Compound	Symmetry	System	Method	Remark	Result
a-In–Ga–Zn–O with cation ratio In:Ga:Zn = 2:1:2	-	Zn atom (bonded to 5 O at 1.91 to 2.22 Å), defect-free, quenched sample 6	r2SCAN	such values missed their lab check; a learned potential made the glass	⁶⁷Zn quadrupolar coupling constant C_Q 28.5 MHz; ηQ 0.78
polar orthorhombic (Pca21) Hf0.75Zr0.25O2 with Y on 12.5% of the cation sites and compensating vacancies on 3.12% of the O sites	-	stress-free, one quasi-random Hf21Zr7Y4O62 cell	LDA	-	cell length a 5.193 Å; b-axis lattice parameter 5.025 Å; c-axis lattice parameter 5.069 Å
hydrogen-passivated Si(100)-2×1 surface with one hydrogen atom on each dimer atom	-	etch step Br2(g) → Br (held as an anion, near the surface but with no covalent bond to it) + Br (on a further Si and a further Si), with the surface's Si-Si parted (the first reaction of Br2 near the Si-Si back bond of (*Si)2(*SiH)SiBr), 1.18 nm² cell	r2SCAN+rVV10	-	μ⊥(TS) − μ⊥(initial surface) per cell, positive toward the vacuum -0.55 e Å; μ⊥(products adsorbed) − μ⊥(initial surface) per cell, positive toward the vacuum -0.79 e Å
α-quartz SiO2(10-10) with 7.6 vicinal silanols per nm², after adsorbing 1.5 HCl per nm²	-	1.31 nm² cell	HSE06//r2SCAN+rVV10	-	E_vac(modified) − E_vac(unmodified), each relative to the potential deep in the slab 0.04 eV
TaN	P-6m2, hexagonal	vacancy-mediated migration of Zn, on N's site, paired with a vacancy of N	r2SCAN	-	QTAIM (Bader) net atomic charge of Zn at the saddle point -0.93 e; transition-state zinc magnetic moment 0 Bohr magnetons; relaxation volume at the saddle point 13.7 Å3; shortest Zn–Ta separation in the transition-state geometry 2.29 Å; shortest Zn–N separation in the transition-state geometry 2.96 Å
monoclinic ZrO2	P21/c	La on Zr's site next to N on O's site, charge -1, spin 1/2, on the O site with 4 Zr at a mean 2.21 Å, about C1 symmetry, nucleus: O with 3 Zr at 2.05 to 2.13 Å, 2.83 Å from the atom with the most spin	PBEsol on HSE06 geometries	this charge is never the stable one	isotropic part of the ¹⁷O hyperfine tensor -2.78 MHz; ¹⁷O anisotropic hfi parameter (A∥ − a)/2 -2.91 MHz; oxygen-17 quadrupole coupling constant (QCC) -0.41 MHz; Voronoi atomic spin population ρ 0.017 electrons
a-In–Ga–Zn–O with cation ratio In:Ga:Zn = 3:2:1	-	O atom (bonded to 1 In, 1 Ga and 1 Zn at 1.89 to 2.09 Å), defect-free, quenched sample 5	HSE06 on r2SCAN geometries	such values missed their lab check; a learned potential made the glass	electric quadrupole coupling constant C_Q of the O-17 nucleus 5.60 MHz
a shorted capacitor of tetragonal (P4mm) PbTiO3 (001) on SrO-ended SrRuO3(001) and under Ag(001)	-	17 cation planes thick, ending in TiO2, cubic perovskite SrRuO3 and fcc Ag strained to fit the film, abrupt single-domain model, polarized away from the top interface, at the interface that the polarization points toward	r2SCAN+rVV10	not checked against measurements; the top electrode is strained by up to 5.0%	density of atomic contacts across the interface between film-side Ti and electrode-side Sr 26.6 per nm²; minimum distance between Ti in the film and Sr in the electrode 3.44 Å; mean interfacial bond length between film Ti and electrode Sr 3.44 Å; density of atomic contacts across the interface between film-side Pb and electrode-side Sr 6.6 per nm²; minimum distance between Pb in the film and Sr in the electrode 3.99 Å; mean interfacial bond length between film Pb and electrode Sr 3.99 Å
chlorinated rutile TiO2(110), with 2.6 terminal Cl and 2.6 bridging Cl per nm²	-	Br atom (bonded to Ti of the surface; accepting an H bond from O) of reacted HBr (split into Br (on Ti) and H (on O)), coverage 0.87 per nm²	r2SCAN+rVV10	other products may be lower	interatomic distance of the Br-Ti bond (adsorbate to substrate) 2.46 Å; d(H···A) of the H-bond accepted from O 2.36 Å; perpendicular height above the outermost heavy atom of the adsorbate-free substrate 0.1 Å
Mg in place of Hf at the 180° domain wall on (010) in polar orthorhombic (Pca21) HfO2	-	with the tetragonal pattern kept and the polar layers in register, charge -2, defect at (0, 0, 0) of the non-polar parent's cell, one defect per 53 Å² of wall, wall moving with oxygen staying in its cation tetrahedron	HSE06 on r2SCAN+rVV10 geometries	not checked against measurements; uncorrected for its images' field, which can attract the wall	domain-wall step barrier through the defect, easier direction 0.128 eV; migration barrier for the domain-wall step through the defect, harder direction 0.331 eV; overall barrier to wall passage through the defect, lower-barrier direction 0.412 eV; overall DW propagation barrier across the defect site (harder direction) 0.429 eV
SiH2Cl adsorbed on a Ni/Si-terminated NiSi(111) slab already carrying 1.3 iPr-amd per nm²	-	1.54 nm² cell, iPr-amd: N,N'-diisopropylacetamidinate	RPBE//rev-vdW-DF2	the same calculation in rev-vdW-DF2 missed its lab check on clean surfaces; the clean surface's cell may differ in width	weakening of adsorption relative to the clean surface (positive if weaker) 0.44 eV
pristine NiAl(110)	-	ordered monolayer of the phosphonic acid C12H24F3O3P (R-PO(OH)2 → RPO3H* + ½ H2, R = 12,12,12-trifluorododecyl), 2.89 molecules per nm², 1 per cell	rev-vdW-DF2	not checked against measurements	energy change per molecule on reaction of the gas with the uncoated surface (negative if energy is released) -3.27 eV; area-normalised energy of reaction between the uncoated substrate and the vapour (negative when exothermic) -9.4 eV/nm²; work function of the bare surface 4.92 eV